Computed values

Sr2BiOsO6 (#12)
functional: PBEsol+DMFT at 600 K
magnetic-ion contribution to the states at the poorer edge of the DMFT gap (0 if there is no gap or a wide band sets it): 66 %